- Σ37 (610)[001] symmetric tilt grain boundary in bcc W: r2SCAN meta-GGA shortest W-W contact 2.56 Å